Simulation summary

monoclinic FeNiSb4 (space group P2/m, No. 10) by DFT-r2SCAN => modulus of rigidity (G) 46.3 GPa, Young's modulus E 117 GPa, Poisson's ratio σ 0.26, density 8.00 g/cm3, K 72.3 GPa, elastic anisotropy (universal index) 6.8; vs experiment: Fe0.5Ni0.5Sb2 (alloy, loellingite, Pnnm): density 8.12 g/cm³
triclinic BaBi6O4(PO4)4 (space group P-1, No. 2) by DFT-r2SCAN => modulus of rigidity (G) 35.9 GPa, Young's modulus E 90.5 GPa, Poisson's ratio σ 0.26, density 7.00 g/cm3, K 62.3 GPa, elastic anisotropy (universal index) 0.82
rhombohedral SrPt2Zn (space group R-3m, No. 166) by DFT-r2SCAN => modulus of rigidity (G) 50.5 GPa, Young's modulus E 133 GPa, Poisson's ratio σ 0.31, density 11.9 g/cm3, K 119 GPa, elastic anisotropy (universal index) 0.28
cubic Ti2C (space group Fd-3m, No. 227) by DFT-r2SCAN => modulus of rigidity (G) 79.9 GPa, Young's modulus E 203 GPa, Poisson's ratio σ 0.27, density 4.47 g/cm3, K 148 GPa, elastic anisotropy (universal index) 1.7
tetragonal MnSnGeO6 (space group P4_2nm, No. 102) by r2SCAN+U => modulus of rigidity (G) 122 GPa, Young's modulus E 311 GPa, Poisson's ratio σ 0.28, density 6.19 g/cm3, K 228 GPa, elastic anisotropy (universal index) 1.4
monoclinic CaV4O8 (space group Cm, No. 8) by r2SCAN+U => modulus of rigidity (G) 38.1 GPa, Young's modulus E 95.5 GPa, Poisson's ratio σ 0.25, density 4.25 g/cm3, K 35.8 GPa, elastic anisotropy (universal index) 6.5
tetragonal Sr4SnS5 (space group I4, No. 79) by r2SCAN+rVV10 => modulus of rigidity (G) 31.1 GPa, Young's modulus E 77.8 GPa, Poisson's ratio σ 0.25, density 3.88 g/cm3, K 51.7 GPa, elastic anisotropy (universal index) 0.99
tetragonal Sc4SbTe3 (space group I4/mmm, No. 139) by r2SCAN+rVV10 => modulus of rigidity (G) 36.9 GPa, Young's modulus E 94.2 GPa, Poisson's ratio σ 0.28, density 5.65 g/cm3, K 69.9 GPa, elastic anisotropy (universal index) 1.8
pyrochlore Dy2Tc2O7 by DFT-r2SCAN => modulus of rigidity (G) 103 GPa, Young's modulus E 265 GPa, Poisson's ratio σ 0.29, density 7.90 g/cm3, K 207 GPa, elastic anisotropy (universal index) 0.01
orthorhombic Mg6GaBi (space group Amm2, No. 38) by DFT-r2SCAN => modulus of rigidity (G) 14.0 GPa, Young's modulus E 37.9 GPa, Poisson's ratio σ 0.35, density 3.90 g/cm3, K 43.1 GPa, elastic anisotropy (universal index) 0.55
monoclinic Li5AlS4 (space group P2_1/m, No. 11) by DFT-r2SCAN => modulus of rigidity (G) 17.9 GPa, Young's modulus E 46.3 GPa, Poisson's ratio σ 0.29, density 1.89 g/cm3, K 36.3 GPa, elastic anisotropy (universal index) 2.7
Sc5Re24 (space group I-43m) by DFT-r2SCAN => modulus of rigidity (G) 115 GPa, Young's modulus E 307 GPa, Poisson's ratio σ 0.33, density 17.1 g/cm3, K 301 GPa, elastic anisotropy (universal index) 0.33